Calculated properties

Crystal, Space group, Case, Method, Remark, Result
rhombohedral KGdS2, No. 166, -, TPSSh, -, magnetic moment 1.8 μB per atom
hexagonal NbRuCo, No. 194, -, MACE-MPA-0 (machine-learned potential), -, polycrystalline shear modulus in the Voigt-Reuss-Hill approximation 113.0 GPa; Young's modulus (Voigt–Reuss–Hill average) 296.7 GPa; single-crystal elastic constant C11 463.3 GPa; single-crystal elastic constant C12 222.6 GPa; single-crystal elastic constant C13 157.4 GPa; single-crystal elastic constant C33 393.5 GPa
orthorhombic TiNiPt2AlGa, No. 25, "m/n superlattice, m = 1, n = 1", GGA-PBEsol, -, average volume per atom 14 Å³ per atom
monoclinic CoIr2PdGe4, No. 6, -, r²SCAN, -, density of states N(E) averaged over approximately EF ± 0.4 eV 0.362 states/eV per atom
trigonal ZrNiAuAl, No. 164, -, GGA-PBEsol, -, calculated energy band gap 0.0 eV
W4B3C3, Amm2, 1 + 1 superlattice, GGA-PBEsol, "doubtful: the cells may differ in a second way, such as a distortion that only some of them made, so their differences needn't come from the stated change", average volume per atom 11 Å³ per atom
orthorhombic SrCaCo4Ga4, No. 22, "m/n superlattice, m = 1, n = 1", r²SCAN, -, ΔHf -0.2 eV atom⁻¹
trigonal MgCo2Zn3Si2, No. 156, -, SCAN, -, density of states N(E) averaged over approximately EF ± 0.4 eV 0.293 states/eV per atom
Ba2CuO3, Immm, -, r²SCAN, -, ΔHf -2.2 eV atom⁻¹
tetragonal GeSe2, No. 122, -, LDA, doubtful: it relaxed to a cell whose proportions differ from the given one's by over 8%, average volume per atom 25 Å³ per atom
tetragonal La2CoNiCu2Si4, No. 99, "m/n superlattice, m = 1, n = 1", r²SCAN, -, ΔHf -0.6 eV atom⁻¹
monoclinic SrMgNiPdSi2, No. 13, "m/n superlattice, m = 2, n = 2", r²SCAN, -, average volume per atom 18 Å³ per atom
CaPb2Se3, Immm, -, GGA-PBEsol, -, me* 0.21 m0
tetragonal MgMnSe2, No. 123, "m/n superlattice, m = 3, n = 3", HISS, not the ground state, largest single-site spin moment (m_max) 4.712 μB
hcp Y, -, -, HSE, -, density of states N(E) averaged over approximately EF ± 0.4 eV 1.425 states/eV per atom
tetragonal Cr4Mn6AlIn, No. 123, "m/n superlattice, m = 1, n = 1", M06-SX, -, calculated energy band gap 0.0 eV